Crystal & Theory & Remark & Result \\
\hline
10^16.1 cm⁻³ In-doped Si–5 at.% Ge grown at a temperature of 580 °C & HSE with exchange set by host (25% Si, 33% Ge) & - & log10 of the holes per cm³ 16.01; acceptor level 0.126 eV \\
4H-SiC, doped with 10^20.15 cm⁻³ Al, grown at 2200 °C with anion share 1 and 10^−1 bar of hydrogen, annealed at 1200 °C & our DFT code (r²SCAN) & hydrogen from H2 or its compound with the anion, whichever gives it the lower chemical potential & log10 of the holes per cm³ 19.66; log10 of the compensating charge per cm³ 15.57; supersaturation -0.535 eV \\
AlSb (dopant: Ge, doping density: 10^17/cm³, growth: 800 °C at anion share 0) & our DFT code (r²SCAN) & - & log10 of the holes per cm³ 16.97; log10 of the solubility per cm³ 20.32; supersaturation -1.22 eV \\
ZnTe (dopant: P, doping density: 10^19.2/cm³, growth: 400 °C at anion share 0.3) & VASP (PBEsol with hybrid band edges) & - & log10 of the holes per cm³ 19.20; acceptor level 0.0447 eV; log10 of the compensating charge per cm³ 16.89; supersaturation 0.554 eV \\
350 °C-annealed GaSb with an AlSb content of 20% and beryllium doping of 10^19.87 cm⁻³ (growth conditions: 700 °C, anion share 0.92, 10^−3 bar hydrogen) & HSE (33% exact exchange) defect energies in mass action & - & log10 of the holes per cm³ 19.87; log10 of the solubility per cm³ 20.09; supersaturation -0.106 eV \\
WS$_{2}$–WSe$_{2}$ alloy (34% WSe$_{2}$) doped with Nb to 10^20.55 cm⁻³ and grown at 1100 °C at anion share 0.72 & HSE06 defect energies in mass action & - & log10 of the holes per cm³ 20.55; log10 of the solubility per cm³ 20.77; supersaturation -0.149 eV \\
CuI (dopant: S, doping density: 10^18/cm³, growth: 250 °C at anion share 0.6) & VASP (PBEsol with hybrid band edges) & - & log10 of the holes per cm³ 18.57; acceptor level 0.327 eV \\
InP (dopant: Zn, doping density: 10^16.8/cm³, growth: 480 °C at anion share 0.8) & VASP (PBEsol with hybrid band edges) & - & log10 of the holes per cm³ 16.78; log10 of the compensating charge per cm³ 15.08; supersaturation 0.0311 eV \\
WSe$_{2}$ (dopant: Nb, doping density: 10^18.7/cm³, growth: 650 °C at anion share 1) & our DFT code (r²SCAN) & - & log10 of the holes per cm³ 18.34; log10 of the solubility per cm³ 19.68; supersaturation -0.376 eV \\
beryllium-doped BP with a dopant concentration of 10^18.5 cm⁻³, annealed at 575 °C after growth at 900 °C, an anion share of 0.25 and a hydrogen partial pressure of 10^−3 bar & VASP (PBEsol with hybrid band edges) & - & log10 of the holes per cm³ 18.23; log10 of the compensating charge per cm³ 13.54; supersaturation -0.0173 eV \\
GaSe–InSe alloy (30% InSe) doped with Cd to 10^16.5 cm⁻³ and grown at 530 °C at anion share 1 & VASP (PBEsol) & - & log10 of the holes per cm³ 16.46; acceptor level 0.0520 eV; log10 of the compensating charge per cm³ 15.2; supersaturation -0.0670 eV \\
4H-SiC crystal grown in hydrogen (10^−1 bar, 2000 °C, anion share 1) with Al incorporated at 10^17.8 cm⁻³ and then heat-treated at 1200 °C & VASP (PBEsol with hybrid band edges) & hydrogen from H2 or its compound with the anion, whichever gives it the lower chemical potential & log10 of the holes per cm³ 15.75; acceptor level 0.354 eV; supersaturation -1.64 eV \\
SnO, doped with 10^19.6 cm⁻³ Li, grown at 700 °C with anion share 1 & HSE (33% exact exchange) defect energies in mass action & - & log10 of the holes per cm³ 19.47; log10 of the compensating charge per cm³ 15.15; supersaturation -0.0432 eV \\
WS$_{2}$ (dopant: Ta, doping density: 10^20.54/cm³, growth: 1100 °C at anion share 0.6) & HSE06 defect energies with mass action & - & log10 of the holes per cm³ 20.54; supersaturation -0.153 eV \\
GaSe, doped with 10^16.6 cm⁻³ Cd and 10^16 cm⁻³ O, grown at 750 °C with anion share 1 & VASP (PBEsol with hybrid band edges) & - & log10 of the holes per cm³ 15.99; log10 of the compensating charge per cm³ 15.93; log10 of the solubility per cm³ 17.33; supersaturation -0.281 eV \\
GaSb, doped with 10^19.65 cm⁻³ Zn and 10^17.55 cm⁻³ Te, grown at 400 °C with anion share 1 and 10^−1 bar of hydrogen, annealed at 400 °C & VASP (PBEsol with hybrid band edges) & - & log10 of the holes per cm³ 19.65; log10 of the compensating charge per cm³ 16.97; log10 of the solubility per cm³ 20.21; supersaturation -0.179 eV \\
BP, doped with 10^19.2 cm⁻³ Be, grown at 1100 °C with anion share 0.5 and 10^−2 bar of hydrogen, annealed at 925 °C & VASP (PBEsol with hybrid band edges) & - & log10 of the holes per cm³ 19.10; acceptor level 0.0792 eV; log10 of the solubility per cm³ 18.90; supersaturation 0.172 eV \\
Si:Ga ([Ga] = 10^20 cm⁻³) grown at 600 °C & VASP (PBEsol with hybrid band edges) & - & log10 of the holes per cm³ 19.99; acceptor level 0.0431 eV; supersaturation 0.525 eV \\
Ge:Ga ([Ga] = 10^20.5 cm⁻³) grown at 750 °C & VASP (PBEsol with hybrid band edges) & - & log10 of the holes per cm³ 20.50 \\
GaAs, doped with 10^16.87 cm⁻³ Mg, grown at 930 °C with anion share 0 and 10^−2 bar of hydrogen, annealed at 500 °C & HSE (33% exact exchange) defect energies in mass action & - & log10 of the holes per cm³ 16.87; log10 of the compensating charge per cm³ 12.16; supersaturation -0.685 eV \\
4H-SiC sample with 10^17 gallium impurity atoms per cubic centimeter, grown at an anion share of 0.8 and a temperature of 1425 °C & our DFT code (r²SCAN) & - & log10 of the holes per cm³ 16.60; log10 of the solubility per cm³ 18.71 \\
GaAs (dopant: Zn, doping density: 10^19.55/cm³, growth: 875 °C at anion share 0.45) & HSE (33% exact exchange) defect energies in mass action & - & log10 of the holes per cm³ 19.55; log10 of the compensating charge per cm³ 15.85; supersaturation -0.227 eV \\
675 °C-annealed MoS$_{2}$ with a WS$_{2}$ content of 25% and tantalum doping of 10^18.5 cm⁻³ (growth conditions: 800 °C, anion share 0.6, 10^−4 bar hydrogen) & our DFT code (r²SCAN) & hydrogen from H2 or its compound with the anion, whichever gives it the lower chemical potential & log10 of the holes per cm³ 18.00; log10 of the solubility per cm³ 20.66; supersaturation -1.01 eV \\
germanium-doped GaSb with a dopant concentration of 10^20.45 cm⁻³, annealed at 350 °C after growth at 520 °C, an anion share of 0 and a hydrogen partial pressure of 10^−3 bar & HSE (33% exact exchange) defect energies in mass action & - & log10 of the holes per cm³ 20.36; log10 of the solubility per cm³ 20.13; supersaturation 0.142 eV \\